Simulation summary

Formula, Space group, Method, Remark, Result
monoclinic Mo3Y2Si4, No. 14, r2SCAN, -, shear modulus 105 GPa; Young's modulus 260 GPa
Fm-3m Ca(111) on P63/mmc InSe(0001), -, r2SCAN+rVV10, -, shortest distance across 2.82 Å; interface dipole -2.50 eV
CdS (10-10) (P63mc) grown on BaAl2Te4 (100) (P4/nbm), -, r2SCAN+rVV10 with HSE06 band edges, -, valence offset (film less substrate) -0.606 eV; conduction offset (film less substrate) -0.426 eV
a-Al2O3–Pb3Ta interface, -, r2SCAN, a learned potential made the glass; this method failed a lab check: effective work function on HfO₂, effective work function 4.19 eV
monolayer α-In2Se3 (octahedral In down) on Mg(10-10), -, r2SCAN+rVV10, the sheet didn't stay whole, unrelaxed work of separation 6.00 J/m²; spacing 0.188 Å; work function of the contact 3.73 eV; change of vacuum level on adding the sheet 1.08 eV
NbSi2 (0001) (P6222)/MgO2H2 (0001) (P-3m1), -, r2SCAN+rVV10, this method failed a lab check: work of separation, work of separation 0.549 J/m²
"PtSb (10-10) (P63/mmc)/Cu (111) (Fm-3m), coincidence cell 4", -, r2SCAN+rVV10, -, work of separation 1.71 J/m²; shortest distance across 2.40 Å; contact potential -0.312 eV
tetragonal In3CuSb2Te2, No. 115, r2SCAN, -, energy of formation -0.30 eV per atom
Cu (100) (Fm-3m) on a MgIn2S4 (100) (Fd-3m) substrate, -, r2SCAN+rVV10 with HSE06 band edges, this method failed a lab check: a barrier's change between two metals on one substrate, electron barrier 0.423 eV; hole barrier 2.30 eV
"Fm-3m Ir(111) on R-3m B6P(10-11), fit 2", -, r2SCAN+rVV10 with HSE06 band edges, this method failed a lab check: a barrier's change between two metals on one substrate, electron barrier 1.74 eV; hole barrier 1.46 eV
Hf (0001) (P63/mmc)/LuMg (100) (Pm-3m), -, r2SCAN+rVV10, -, work of separation 2.88 J/m²; shortest distance across 2.98 Å; contact potential 1.49 eV
HfSSe on GaS, -, r2SCAN+rVV10 with HSE06 band edges, -, electron barrier from the lower sheet into the upper -1.25 eV
"ZrN (100) (Fm-3m)/Au (111) (Fm-3m), coincidence cell 2", -, r2SCAN+rVV10, -, work of separation 2.16 J/m²; shortest distance across 2.81 Å; contact potential -3.05 eV
CaCN2 (11-20) (R-3m) grown on BaSnO3 (110) (Pm-3m), -, r2SCAN+rVV10 with HSE06 band edges, -, valence offset (film less substrate) 1.32 eV; conduction offset (film less substrate) 3.59 eV
Ti8Se3 (20-1) (C2/m)/AgGaSe2 (101) (I-42d), -, r2SCAN+rVV10, this method failed a lab check: work of separation, work of separation 2.88 J/m²
Fm-3m Pd(100) on Fm-3m Ir2P(100), -, r2SCAN+rVV10, -, work of separation 5.05 J/m²; shortest distance across 2.74 Å; contact potential 0.0404 eV